Calculated properties

r2SCAN ΔSCF on r2SCAN+rVV10 geometries gives a C atom (bonded to H, 2 C and Co; one of 2 alike) of intact adsorbed CoCp(CO)2 on clean Al(111) surface (coverage 0.91 per nm²) (remark: its lab check passed, but had no case like this; partly dissociated, with a bond stretched by over 18%) a BE(C 1s) relative to the Fermi edge with single-line experimental calibration of 284.25 eV.

PBEsol ΔSCF on r2SCAN+rVV10 geometries predicts that a C atom (in C7H9Ru; bonded to H, 2 C and Ru; one of 4 alike) of the adsorbed product of the step Ru(EtCp)2 → Ru(EtCp)* + EtCp* on Ir(111) slab with a p(2×2) array of O adatoms in threefold fcc positions (¼ monolayer) (coverage 0.98 per nm²) (remark: its lab check passed, but had no case like this; the product may have lower forms) has a BE(C 1s) relative to the Fermi edge with single-line experimental calibration of 284.43 eV.

HSE06 ΔSCF on r2SCAN+rVV10 geometries gives a C atom (bonded to H and 2 C; one of 5 alike) of intact adsorbed aniline on fluorinated w-ZnO(10-10), 11.9 F nm⁻² (coverage 0.75 per nm²) (remark: its lab check passed, but had no case like this; the surface is metastable, as it has a lower form; a bond of the surface opens) a C 1s BE (vs. E_vac of the adsorbate-free surface, one-point calibration to experiment) of 290.94 eV.

HSE06 ΔSCF on r2SCAN+rVV10 geometries gives a C atom (in C4H12NO3Si; bonded to 3 H and Si) of the adsorbed product of the step O-SiMe2(NMe2)* + O3 → O-SiMe(NMe2)(OOOMe)* (earlier: SiMe2(NMe2)2 binds at O-H and loses NMe2 as HNMe2) on α-cristobalite SiO2(101) with 4.9 single silanols per nm² (coverage 0.61 per nm²) (remark: its lab check passed, but had no case like this; the product may have lower forms) a C 1s BE (vs. E_vac of the adsorbate-free surface, one-point calibration to experiment) of 289.89 eV.

PBEsol ΔSCF on r2SCAN+rVV10 geometries predicts that a C atom (bonded to H and 2 O) of intact adsorbed HCOOH on amino-functionalized (001) facet of monoclinic-phase HfO2, carrying 3.8 NH2 bridges and 3.8 OH bridges per nm² (coverage 0.95 per nm²) (remark: its lab check passed, but had no case like this; the surface is metastable, as it has a lower form; at best metastable, as a reacted form is lower; less sure, as electrons probably drifted into a level that the hole pulls down) has a C 1s BE (vs. E_vac of the adsorbate-free surface, one-point calibration to experiment) of 293.69 eV.

PBEsol ΔSCF on r2SCAN+rVV10 geometries gives a C atom (bonded to O and Mo; one of 3 alike) of intact adsorbed Mo(CO)6 on clean Pd(111) surface (coverage 0.95 per nm²) (remark: its lab check passed, but had no case like this; at best metastable, as a reacted form is lower) a BE(C 1s) relative to the Fermi edge with single-line experimental calibration of 285.80 eV.

PBEsol ΔSCF on r2SCAN+rVV10 geometries predicts that a C atom (in CH2; bonded to 2 H, and to 3 Cu of the surface) of the adsorbed product of the step Me* → CH2* + H* (earlier: Me is adsorbed alone) on bare Cu(111) (coverage 1.14 per nm²) (remark: the product may have lower forms) has a BE(C 1s) relative to the Fermi edge with single-line experimental calibration of 282.85 eV.

r2SCAN ΔSCF on r2SCAN+rVV10 geometries predicts that a C atom (in C6H16HfN2; bonded to 3 H and N; one of 2 alike) of the adsorbed product of the step O-H* + O-Hf(NEtMe)3* → (O)2Hf(NEtMe)2* + HNEtMe (earlier: Hf(NEtMe)4 binds at O-H and loses NEtMe as HNEtMe) on (001)-oriented monoclinic ZrO2 after surface hydroxylation (7.5 × 10¹⁴ OH/cm² in bridging sites) (coverage 0.93 per nm²) (remark: its lab check passed, but had no case like this; the product may have lower forms) has a C 1s BE (vs. E_vac of the adsorbate-free surface, one-point calibration to experiment) of 290.68 eV.

HSE06 ΔSCF on r2SCAN+rVV10 geometries predicts that a C atom (bonded to 2 F and 2 C; one of 4 alike) of intact adsorbed octafluorocyclobutane on TiO2(101) (anatase, clean surface) (coverage 0.86 per nm²) (remark: its lab check passed, but had no case like this) has a C 1s BE (vs. E_vac of the adsorbate-free surface, one-point calibration to experiment) of 296.67 eV.

RPBE ΔSCF on r2SCAN+rVV10 geometries predicts that a C atom (bonded to 3 H and N; C-N 1.46 Å; one of 5 alike) of intact adsorbed SiH(NMe2)3 on clean C54-TiSi2(001) (coverage 0.64 per nm²) (remark: its lab check passed, but had no case like this; the thin slab distorts; the surface is metastable, as it has a lower form; the hole is probably overscreened in this small cell) has a BE(C 1s) relative to the Fermi edge with single-line experimental calibration of 286.42 eV.

HSE06 ΔSCF on r2SCAN+rVV10 geometries gives a C atom (in a molecule with no bond to the surface; bonded to 3 H and N; one of 6 alike) of intact adsorbed SiH(NMe2)3 on hydroxyl-terminated α-Al2O3(0001) at a bridging OH coverage of 15.3 nm⁻² (coverage 0.73 per nm²) (remark: its lab check passed, but had no case like this) a C 1s BE (vs. E_vac of the adsorbate-free surface, one-point calibration to experiment) of 289.75 eV.

r2SCAN ΔSCF on r2SCAN+rVV10 geometries gives a C atom (in a molecule with no bond to the surface; bonded to 3 H and N; one of 4 alike) of intact adsorbed SiMe2(NMe2)2 on (0001) surface of ruthenium with every fcc hollow occupied by one hydrogen atom (coverage 0.99 per nm²) (remark: its lab check passed, but had no case like this; at best metastable, as a reacted form is lower) a BE(C 1s) relative to the Fermi edge with single-line experimental calibration of 285.26 eV.

PBEsol ΔSCF on r2SCAN+rVV10 geometries predicts that a C atom (in C2H5; bonded to 3 H and C) of reacted AlEt3 (split into C4H10AlF (with F from the slab, on F) and C2H5 (on Si)) on β-Si3N4(0001) with 6.0 F and 6.0 NH per nm² (coverage 0.67 per nm²) (remark: its lab check passed, but had no case like this; other products may be lower) has a C 1s BE (vs. E_vac of the adsorbate-free surface, one-point calibration to experiment) of 290.21 eV.

PBEsol ΔSCF on r2SCAN+rVV10 geometries gives a C atom (in C4H10AlO; bonded to 3 H and C; one of 2 alike) of the adsorbed product of the step N-H* + AlMe2(OiPr) → N-AlMe(OiPr)* + CH4 on TiN(111), with a full layer of NH in the places of the next N (coverage 1.08 per nm²) (remark: its lab check passed, but had no case like this; an idealized termination; the product may have lower forms; the hole is probably overscreened in this small cell) a BE(C 1s) relative to the Fermi edge with single-line experimental calibration of 285.89 eV.

HSE06 ΔSCF on r2SCAN+rVV10 geometries predicts that a C atom (bonded to O and 2 C) of intact adsorbed hexafluoroacetylacetone (enol) on amorphous Si2N2O terminated with 1.7 NH2, 3.4 OH and 3.4 NH per nm² (coverage 0.85 per nm²) (remark: its lab check passed, but had no case like this; one small patch, and a learned potential made the glass; the surface is metastable, as it has a lower form; at best metastable, as a reacted form is lower) has a C 1s BE (vs. E_vac of the adsorbate-free surface, one-point calibration to experiment) of 292.23 eV.

PBEsol ΔSCF on r2SCAN+rVV10 geometries predicts that a C atom (bonded to H and 2 C, and to W of the surface; C-C 1.44 to 1.47 Å, C-surface W 2.19 Å; one of 2 alike) of intact adsorbed benzaldehyde on clean W(110) surface (coverage 0.88 per nm²) (remark: its lab check passed, but had no case like this) has a BE(C 1s) relative to the Fermi edge with single-line experimental calibration of 284.03 eV.